DFT results

Crystal & Symmetry & Case & Method & Remark & Highest phonon wavenumber at q = 0 (without LO–TO splitting) [1/cm] \\
\hline
TiSn3S3Se5 & P3m1 & uniaxial strain ε = +1.6% along [1-100] & rVV10 & without LO-TO splitting & 301 \\